At the r2SCAN on HSE06 geometries level, the V(B)-Hᵢ associate in hexagonal BN (at the measured lattice, charge -1, spin 1/2, about C2v symmetry, nucleus: N with 2 B at 1.39 to 1.41 Å, with the most spin, mean of 2 alike) (remark: in a test radical the isotropic part was over 25% off the all-electron value) shows an isotropic ¹⁴N hyperfine coupling a of 85.4 MHz and an axial ¹⁴N hyperfine coupling b (A∥ = a + 2b) of 22.0 MHz.

At the PBEsol on HSE06 geometries level, Pt(Si) in beta-Si₃N₄ (charge -3, spin 1/2, about C1 symmetry, nucleus: N with 3 Si at 1.72 to 1.77 Å, 3.13 Å from the atom with the most spin) shows an isotropic ¹⁴N hyperfine coupling a of 7.14 MHz, an axial ¹⁴N hyperfine coupling b (A∥ = a + 2b) of 1.66 MHz, a quadrupole coupling eQVzz/h of ¹⁴N of -2.08 MHz and a net spin on the atom (in its Voronoi cell) of 0.041 electrons.

According to r2SCAN on HSE06 geometries, Li(Ga) in wurtzite GaN (charge -1, spin 1/2, about C3v symmetry, nucleus: N with 3 Ga at 1.88 to 1.90 Å and 1 Li at 1.96 Å, 3.44 Å from the atom with the most spin, mean of 3 alike) (remark: in a test radical the isotropic part was over 25% off the all-electron value) has an isotropic ¹⁴N hyperfine coupling a of 3.00 MHz and an axial ¹⁴N hyperfine coupling b (A∥ = a + 2b) of 1.83 MHz.

According to DD-PBE0 on HSE06 geometries, the N(O)-Fᵢ associate in monoclinic HfO₂ in P2₁/c (charge -1, spin 1/2, on the O site with 3 Hf at a mean 2.08 Å, about C1 symmetry, nucleus: N with 3 Hf at 2.10 to 2.15 Å and 1 F at 2.15 Å, part of the defect and with the most spin) (remark: this charge is never the stable one) has an isotropic ¹⁴N hyperfine coupling a of 25.4 MHz, an axial ¹⁴N hyperfine coupling b (A∥ = a + 2b) of 37.4 MHz, a quadrupole coupling eQVzz/h of ¹⁴N of 5.39 MHz and a net spin on the atom (in its Voronoi cell) of 0.791 electrons.